First-principles data

r2SCAN gives YZnAlGe2 (#156) a density of 5.31 g/cm³, an energy above competing phases of -34 meV/atom, a cohesive energy of 3.91 eV/atom and a states at Fermi level of 0.16 per eV per atom.